Simulation summary

r2SCAN predicts that tetragonal PdCu₂Zn [I-4m2] has a bare intraband plasma frequency ħω_p of 7.64 eV, an unscreened plasma energy (minimum over polarisation directions) of 6.92 eV, a lowest plasmon frequency of 10.23 eV, a LSPR quality factor −ε′/ε″ (λ = 633 nm) of 0.87, a solar absorptivity of the opaque material of 27 % and a daylight transmittance of a 10 nm film of 33 %.
r2SCAN predicts that orthorhombic Y₃CuZn₂ [Cmmm] has an absorptive part of the interband relative permittivity at 0.5 eV of 45, an absorptive part of the interband relative permittivity at 0.75 eV of 23, an absorptive part of the interband relative permittivity at 1 eV of 21, an absorptive part of the interband relative permittivity at 1.25 eV of 17, an absorptive part of the interband relative permittivity at 1.5 eV of 15 and an absorptive part of the interband relative permittivity at 2 eV of 14.
r2SCAN+U+rVV10 gives triclinic CsCuMnBr₆ [P1] a net magnetization of 0.00 μB per atom.
r2SCAN predicts that orthorhombic LaPt₅Si₃ [Cmcm] has a density of states at the Fermi energy of 0.30 per eV per atom.
r2SCAN+rVV10 predicts that PbSnSe2 [P4/mmm] has an absorptive part of the interband relative permittivity at 3 eV of 27 and an absorptive part of the interband relative permittivity at 5 eV of 4.2.
r2SCAN predicts that orthorhombic CuInHfSe₃ [Cmcm] has an electron effective mass along the a axis of 0.24 mₑ, a me* along c of 1.6 mₑ and an effective electron mass in the b direction of 3.8 mₑ.
r2SCAN predicts that monoclinic Y₂Ti₄In₃C₃ [C2/c] has a number of electrons in occupied 4d states per Y atom of 2.1, a number of electrons in occupied 3d states per Ti atom of 2.7, a DOS-weighted average of E − EF over occupied Ti 3d states of -2.14 eV, a number of electrons in occupied 5s states per In atom of 1.0, a DOS-weighted average of E − EF over occupied In 5s states of -6.18 eV and a number of electrons in occupied 5p states per In atom of 2.5.
r2SCAN+U+rVV10 predicts that orthorhombic TiIBr [Pmn2₁] has an effective electron mass in the b direction of 3.3 mₑ and an electron effective mass along the a axis of 4.8 mₑ.
HSE06 predicts that trigonal Al₂TeO₆ [P321] has a theoretical smallest direct gap of 5.07 eV, a theoretical band gap with SOC of 5.08 eV and a theoretical Eg^dir (with SOC) of 5.08 eV.
r2SCAN predicts that tetragonal NdIr₂Ge₂ [P4/nmm] has a bare intraband plasma frequency ħω_p of 3.96 eV, an unscreened plasma energy (minimum over polarisation directions) of 2.11 eV, a lowest plasmon frequency of 18.29 eV, a solar absorptivity of the opaque material of 45 %, a daylight transmittance of a 10 nm film of 28 % and a spectral width of the hyperbolic regime of 0.00 eV.
r2SCAN+rVV10 predicts that orthorhombic LaInSnBi [Pmmm] has a heat of formation of -0.63 eV/atom.
r2SCAN+rVV10 gives tetragonal MgInBi₂ [P4/mmm] a bare intraband plasma frequency ħω_p of 7.38 eV, an unscreened plasma energy (minimum over polarisation directions) of 5.87 eV, a lowest plasmon frequency of 11.90 eV, a LSPR quality factor −ε′/ε″ (λ = 633 nm) of 0.61, a solar absorptivity of the opaque material of 27 % and a daylight transmittance of a 10 nm film of 15 %.
r2SCAN gives tetragonal Ti₂CrNiIr₂Al₂ [P-4m2] an Ir–Al nearest-neighbor distance of 2.59 Å, a Ni–Al nearest-neighbor distance of 2.59 Å, a Ti–Ir nearest-neighbor distance of 2.61 Å, a Ti–Ni nearest-neighbor distance of 2.61 Å and a Ti–Cr nearest-neighbor distance of 2.62 Å.
r2SCAN+rVV10 predicts that Eu2AtBr3 [P63mc] has an effective mass of electrons in the (001) plane of 0.55 mₑ and a me* along c of 1.5 mₑ.
r2SCAN predicts that rhombohedral Y₃Rh₄Sn [R-3m] has a plasma frequency of 3.52 eV, an rms electron group velocity at EF of 3.58 ×10⁵ m/s, a product of resistivity and mean free path of 16.1 ×10⁻¹⁶ Ω m², a minimum plasma frequency of 3.46 eV, a ħω_p (max) of 3.63 eV and a product of bulk resistivity and mean free path (ρ0λ) along the optimal axis of 14.9 ×10⁻¹⁶ Ω m².
r2SCAN gives rhombohedral Ti₄NbNi₅Sn₅ [R3m] an absorption cross section per unit volume of a small sphere in water from 400 to 700 nm of 10 μm²/μm³ and an absorption cross section per unit volume of a small sphere in water from 700 to 1350 nm of 1.1 μm²/μm³.